Calculated properties

low-density non-crystalline InGaZnO4 (mass density 5.53 g/cm³), hydroxyl's O at interstitial H (charge -1; with two electrons trapped on metals) by HSE06 ΔSCF on r2SCAN geometries (remark: a learned potential made the glass; without the cell's charged background, about 0.2 eV higher per unit of positive charge; some sites may ionize in a larger cell; some sites aren't minima in HSE06; most sites include a lasting rearrangement of the glass; most sites are probably less stable than at charge +1) => mean O 1s core-level binding-energy shift over 32 sites (relative to the O mean in the defect-free film) 1.02 eV, O 1s core-level shift (CLS) from the mean O 1s BE of the defect-free film, minimum across 32 sites -0.05 eV, highest O 1s core-level shift among 32 sites, relative to the mean O 1s binding energy of the defect-free film 2.47 eV, O 1s core-level binding energy shift relative to the O average in the defect-free film, averaged over the 5 sites bonded to 1 Ga and 1 Zn 1.33 eV, average O 1s chemical shift for oxygen bonded to 2 In (3 sites, relative to the mean oxygen binding energy in the defect-free film) 0.45 eV, average O 1s chemical shift for oxygen bonded to 3 In (3 sites, relative to the mean oxygen binding energy in the defect-free film) 0.60 eV
amorphous SiO2 with 4.1 Si-CH3 per nm², O atom (in C11H20O2; bonded to C, and to Si of the surface; accepting an H bond from O) of reacted 2,2,6,6-tetramethyl-3,5-heptanedione (enol) (turned into C12H23O2 (with CH3 from the slab, on Si)), coverage 0.34 per nm² by PBEsol ΔSCF on r2SCAN+rVV10 geometries (remark: not checked against measurements; one small patch, and a learned potential made the glass; other products may be lower) => core-level O 1s binding-energy shift (relative to O bonded to C in gaseous Hthd) 0.13 eV